optB88-vdW predicts that the (100) surface of TaMoN (space group P4/nmm) (7.7 Å film) has a calculated band-gap energy of 0.00 eV.
r²SCAN+D3(BJ) gives an ultrathin sheet of trigonal ZrMo2O8 (space group P-3m1, no. 164) (number of layers: 2) a calculated band-gap energy of 3.64 eV.